Simulation summary

With hybrid DFT (HSE06), we obtain for Cr₂HfTaC₂N₂ (C2/m, No. 12) an average DOS within approximately ±0.4 eV of the Fermi level of 0.106 states/eV per atom, a degree of spin polarisation around EF of -88.45 % and a largest local magnetic moment (spin contribution) of 2.566 μB. With MVS, we obtain for the strontium yttrium ruthenium oxide Sr₂YRuO₆ (P4/mmm, No. 123) (remark: doubtful) an average DOS within approximately ±0.2 eV of the Fermi level of 0.206 states/eV per atom and a degree of spin polarisation around EF of 8.29 %.